DFT results

When C11H12N4 in P-1 is calculated with r2SCAN+rVV10, the effective mass of holes at an angle of 23° to [1−11] is 1.9 m_0, the effective mass of holes at an angle of 11° to [111] is 4.2 m_0 and the hole effective mass at 23° from the a* axis is 18 m_0. When Mn3V2O8 (manganese orthovanadate) in I-4 is calculated with r2SCAN+U, the hole effective mass in the ab plane is 2.9 m_0. When K2CdPdO4 in P2/m is calculated with DFT (r2SCAN), the hole effective mass along [010] is 0.72 m_0, the hole effective mass at 9° from the a axis is 1.5 m_0 and the hole eff. mass (9° from ab-plane normal) is 4.7 m_0. When C2H7O8P2Yb in P-1 is calculated with r2SCAN+rVV10, the hole effective mass at 8° from the a axis is 3.0 m_0, the hole effective mass mh* at 6° from [001] is 3.8 m_0 and the hole mass 6° off the (010) normal is 28 m_0. We ran r2SCAN+rVV10 on In4SnSe7 in Pmn2_1 and found that its hole effective mass along the c axis is 1.3 m_0, its hole eff. mass (a direction) is 1.4 m_0 and its hole effective mass along [010] is 16 m_0. When Rb3K3MnBr8 in R-3m is calculated with r2SCAN+U+rVV10, the hole effective mass in the ab plane is 12 m_0 and the hole effective mass along the c axis is 23 m_0. When Cs2CaThTe4 in P2/m is calculated with r2SCAN+rVV10, the hole effective mass along [010] is 0.67 m_0, the hole effective mass at 8° from the a* axis is 1.0 m_0 and the hole effective mass mh* at 8° from [001] is 2.6 m_0. When Mg2MnO4 in P4122 is calculated with r2SCAN+U, the hole effective mass in the ab plane is 6.6 m_0 and the hole effective mass along the c axis is 4.5 m_0. When Mn2GeTe2F2 in P-4m2 is calculated with DFT (r2SCAN), the hole effective mass in the ab plane is 0.44 m_0 and the hole effective mass along the c axis is 0.43 m_0. When Fe4Ta2O9 in Cc is calculated with r2SCAN+U, the hole effective mass at 17° from the a* axis is 18 m_0, the hole effective mass mh* at 17° from [001] is 25 m_0 and the hole effective mass along [010] is 32 m_0. When KInGeO4 in P2_1/m is calculated with DFT (r2SCAN), the hole effective mass along [010] is 0.81 m_0 and the hole effective mass at 2° from the a axis is 18 m_0. When C12H9I2N3Pb in Cc is calculated with r2SCAN+rVV10, the effective mass of holes in the [101] direction is 1.7 m_0, the hole effective mass along [010] is 3.8 m_0 and the effective mass of holes at an angle of 13° to [10−1] is 4.6 m_0. We ran r2SCAN+rVV10 on Cs2Se2 in Pbam and found that its hole effective mass along the c axis is 0.48 m_0, its hole eff. mass (a direction) is 3.0 m_0 and its hole effective mass along [010] is 5.0 m_0. We ran r2SCAN+rVV10 on TlPSeS2 in Immm and found that its hole effective mass along the c axis is 1.1 m_0, its hole eff. mass (a direction) is 1.7 m_0 and its hole effective mass along [010] is 2.7 m_0. We ran DFT (r2SCAN) on KBiMgF6 in P-31c and found that its hole effective mass in the ab plane is 7.3 m_0. We ran r2SCAN+rVV10 on Rb2USe3S in Immm and found that its hole effective mass along [010] is 0.54 m_0, its hole effective mass along the c axis is 0.96 m_0 and its hole eff. mass (a direction) is 2.0 m_0.